First-principles data

Compound	Space group	System	Method	Remark	Defect formation enthalpy ΔHf [eV]
orthorhombic ordered Si0.5Ge0.5	Pmma, No. 51	neutral antisite Si on the Ge sublattice, 32-atom supercell, Ge-rich conditions	GGA-PBE	doubtful: it includes the strain energy of another functional's geometry	-0.09
cubic SrTiO3	Pm-3m, No. 221	neutral interstitial Li atom, 40-atom cell, chemical potentials of the pure elements	MS2	doubtful: it includes the strain energy of another functional's geometry	1.20
hexagonal Ti4InAlC2	P-6m2, No. 187	neutral vacant In site, 32-atom cell, chemical potentials of the pure elements	DFT-LDA	-	2.54
rhombohedral InGaO3	R32, No. 155	neutral antisite Ga on the In sublattice, 40-atom cell, chemical potentials of the pure elements	PBE+D3(BJ)	doubtful: it includes the strain energy of another functional's geometry	-0.69
WO2F2	-	neutral F vacancy in a sheet, 20-atom cell, from the pure elements	GGA-PBEsol	doubtful	4.50
GaAl6PAs6	P1	neutral P-on-As antisite (site 6 of 6), 28-atom cell, from the pure elements	r2SCAN+D3(BJ)	doubtful: it includes the strain energy of another functional's geometry	-0.13
V2SeTe3	P3m1	neutral Te vacancy (site 3 of 3), 24-atom cell, from the pure elements	PBE+D3(BJ)	-	1.64
trigonal ordered Cd0.5Hg0.5Te	P3m1, No. 156	neutral vacant Te site (next to 1 Cd and 3 Hg), 36-atom cell, chemical potentials of the pure elements	DFT-LDA	doubtful: it includes the strain energy of another functional's geometry	2.75
orthorhombic ordered Sc0.5Al0.5N	Cmmm, No. 65	neutral vacant N site (next to 2 Al and 4 Sc), +1.6% biaxial strain in the (110) plane (cubic {100}), 32-atom supercell, referenced to the pure elements	r2SCAN+rVV10	doubtful: it includes the strain energy of another functional's geometry	4.37
NbSe2	-	neutral vacant Nb site in a sheet, biaxially strained in plane by +2.4%, supercell of 36 atoms, niobium-rich	GGA-PBE	doubtful: it includes the strain energy of another functional's geometry	4.81
orthorhombic HfSn3O8	Cmmm, No. 65	neutral antisite Hf on the Sn sublattice (site 2 of 2), 24-atom cell, chemical potentials of the pure elements	GGA-PBEsol	doubtful: it includes the strain energy of another functional's geometry	-5.40
hexagonal MoN	P6_3/mmc, No. 194	neutral vacant N site, 32-atom supercell, Mo-rich conditions	r²SCAN	-	0.56
tetragonal Ru2CoCuAl8	P4/mmm, No. 123	neutral antisite Cu on the Al sublattice, 24-atom cell, chemical potentials of the pure elements	DFT-LDA	doubtful: it includes the strain energy of another functional's geometry	0.77
MnP-type PtSi	-	neutral vacant Si site, 32-atom supercell, Pt-rich conditions	r²SCAN	-	-0.83
orthorhombic NbWCN	Pmm2, No. 25	neutral vacant C site, 32-atom cell, chemical potentials of the pure elements	r²SCAN	-	3.07
trigonal MoSeTe	P-3m1, No. 164	neutral antisite Mo on the Se sublattice, biaxially strained by +1.2% in the (0001) plane (ordered-cell indices), supercell of 24 atoms, chemical potentials of the pure elements	rev-vdW-DF2	-	4.68
monoclinic ordered Ta0.5Nb0.5W	P2/m, No. 10	neutral vacant Nb site, 32-atom cell, chemical potentials of the pure elements	GGA-PBEsol	-	3.89
monoclinic HfTa2Nb2C5	Cm, No. 8	neutral vacant C site (next to 3 Nb and 3 Ta), 30-atom cell, chemical potentials of the pure elements	r2SCAN+SOC	doubtful: it includes the strain energy of another functional's geometry	0.11
tetragonal WMoGeSi3	P4mm, No. 99	neutral antisite Ge on the Mo sublattice, 24-atom cell, chemical potentials of the pure elements	GGA-PBE	-	5.12
hexagonal HfZrNi2Al2	P-62m, No. 189	neutral vacant Zr site, 36-atom cell, chemical potentials of the pure elements	GGA-PBEsol	-	3.62
rock-salt HfN	Fm-3m	neutral N vacancy, 32-atom cell, Hf-rich	GGA-PBE	doubtful: it includes the strain energy of another functional's geometry	-0.39
tetragonal Ba2ZrSnO6	P4/mmm, No. 123	neutral vacant Ba site, 30-atom cell, chemical potentials of the pure elements	r²SCAN	-	9.87
AlGaMgO4	R3m	neutral Mg-on-Al antisite, 28-atom cell, from the pure elements	SevenNet-0 (machine-learned potential)	-	1.69
TiMoSe4	P-6m2	neutral Mo vacancy, 24-atom cell, from the pure elements	rSCAN	doubtful: it includes the strain energy of another functional's geometry	5.48